r²SCAN+rVV10 shifted to the HSE06 gap run on Br₆CsIn₃Tl₂ in C2/m finished: computed onset energy in excess of the band gap E_g = 0.07 eV, direct optical absorption onset E_onset at 10 μm⁻¹ = 3.25 eV, α_dir(589 nm) = 0.00 per μm, ideal solar cell efficiency for a 0.5 μm thick absorber with direct absorption only = 10.2 %
DFT (r2SCAN) run on Ca3Ga4 in Immm finished: nearest-neighbour spacing d(Ga–Ga) = 2.46 Å, NN Ca–Ga separation = 3.11 Å
DFT (r2SCAN) run on Er2CF2 in P-3m1 finished: formation energy per atom = -2.77 eV/atom
DFT (r2SCAN) run on Be₁₇Nb₂ in R-3m (remark: metallic, and in good metals electrons carry most of the heat) finished: B/G = 0.89, v_l = 10.3 km/s, transverse sound velocity = 6.93 km/s, average elastic wave velocity v_m = 7.57 km/s, T_D = 1090 K, minimum lattice thermal conductivity κ_min = 3.1 W m-1 K-1
DFT (r2SCAN) run on NiSc₁₀Zn₃ in P6₃/mmc finished: NN Sc–Ni separation = 2.52 Å, NN Sc–Zn separation = 2.79 Å
r²SCAN+rVV10 run on Bi₂La₄Si in I-42d finished: electric field gradient V_zz at Bi = -16.2 ×10²¹ V/m², asymmetry parameter of the electric field gradient at Bi = 0.79, magnitude of the Bi quadrupole coupling constant = 165 MHz, highest-frequency Bi NQR line = 26.1 MHz
hybrid DFT (HSE06) run on Cs2NaAl3F12 in R-3m finished: computed bandgap energy = 9.45 eV
r²SCAN+rVV10 run on C₂₄H₂₂O₄ in P-1 finished: elastic constant C44 = 15.5 GPa, elastic constant C55 = 10.3 GPa, elastic constant C66 = 6.0 GPa, elastic constant C14 = -0.5 GPa, elastic constant C15 = -0.3 GPa, elastic constant C16 = 1.1 GPa
DFT (r2SCAN) run on Au₃Cs₃Ga in C2/m finished: formation energy per atom = -0.32 eV/atom
DFT (r2SCAN) run on Ce₃Li₃PaS₈ in R-3m finished: effective DOS N_v (T = 300 K) = 4.4e+20 cm^-3, E(VB) − E(VB−1) in the spin channel of the valence-band maximum = 0.35 eV, energy offset to the valence-band maximum of the other spin channel = 2.31 eV
DFT (r2SCAN) run on CrFeV₆ in C2/m finished: average Bader charge of V = 0.23 e, average Bader charge of Cr = -0.35 e, average Bader charge of Fe = -1.04 e
r²SCAN+U+rVV10 run on BaMnBr6 in C2/c finished: conduction-band density-of-states effective mass = 0.94 m₀, conduction-band effective DOS at 300 K = 2.3e+19 cm^-3, CB1–CB2 separation within the CBM spin channel = 0.08 eV, energy offset to the CBM of the other spin channel = 2.46 eV, m_h* = 2.3 m₀, density of states effective mass of holes = 3.1 m₀
DFT (r2SCAN) run on Mg4NiIr in P4/mmm finished: electric field gradient V_zz at Ni = -3.07 ×10²¹ V/m², asymmetry parameter of the electric field gradient at Ni = 0.00, magnitude of the Ni quadrupole coupling constant = 12.0 MHz, highest-frequency Ni NQR line = 6.00 MHz
DFT (r2SCAN) run on BaSr4In2 in R-3m finished: bulk modulus B_0 = 21 GPa
DFT (r2SCAN) run on Nb₂S₄V in C2/m finished: resistivity–mean free path product along the worst axis = 147 ×10⁻¹⁶ Ω m²
DFT (r2SCAN) run on Sr2Ag3In6 in P-62m finished: spectral extent of optical hyperbolicity = 0.00 eV, average interband ε₂ between 800 and 2500 nm = 49
DFT (r2SCAN) run on Ga₂MgPd₄Y in P4/mmm finished: resistivity–mean free path product along the worst axis = 10.9 ×10⁻¹⁶ Ω m²
DFT (r2SCAN) run on VWMo2 in P4/mmm finished: imaginary dielectric function ε_2 (interband only) at 0.5 eV = 25, imaginary dielectric function ε_2 (interband only) at 0.75 eV = 25, imaginary dielectric function ε_2 (interband only) at 1 eV = 35, imaginary dielectric function ε_2 (interband only) at 1.25 eV = 37, imaginary dielectric function ε_2 (interband only) at 1.5 eV = 32, imaginary dielectric function ε_2 (interband only) at 2 eV = 26
r²SCAN+rVV10 run on C₁₃H₉N₄S₃ in P-1 finished: average Bader volume per C atom = 9.2 Å^3, average Bader volume per H atom = 6.5 Å^3, average Bader volume per N atom = 14.1 Å^3, average Bader volume per S atom = 23.6 Å^3
r²SCAN+rVV10 run on TlCmS₂ in R-3m finished: in-plane (ab) electron effective mass = 0.80 m₀, effective electron mass in the c direction = 1.6 m₀
r²SCAN+rVV10 run on As₂La₄SSi in P2/m finished: electric field gradient V_zz at Si = 0.67 ×10²¹ V/m², asymmetry parameter of the electric field gradient at Si = 0.98, electric field gradient V_zz at S = -0.91 ×10²¹ V/m², asymmetry parameter of the electric field gradient at S = 0.63, magnitude of the S quadrupole coupling constant = 1.53 MHz, highest-frequency S NQR line = 0.813 MHz
DFT (r2SCAN) run on BaIn₃Pt in P4/nmm finished: imaginary dielectric function ε_2 (interband only) at 0.5 eV = 44, imaginary dielectric function ε_2 (interband only) at 0.75 eV = 37, imaginary dielectric function ε_2 (interband only) at 1 eV = 25, imaginary dielectric function ε_2 (interband only) at 1.25 eV = 25, imaginary dielectric function ε_2 (interband only) at 1.5 eV = 35, imaginary dielectric function ε_2 (interband only) at 2 eV = 19
r²SCAN+rVV10 run on InSe₂Sn in I4mm finished: number of 5s electrons per indium atom in filled states = 1.3, occupied In 5s band center relative to the Fermi level = -5.07 eV, number of 5p electrons per indium atom in filled states = 1.5, number of 5s electrons per tin atom in filled states = 1.7, occupied Sn 5s band center relative to the Fermi level = -6.94 eV, number of 5p electrons per tin atom in filled states = 1.9
r²SCAN+rVV10 run on Cs₃I₄Re₃S₄ in Fm-3m finished: dE_g/dP = -152 meV/GPa, computed dE_g/d ln V = 1.90 eV, B = 12.5 GPa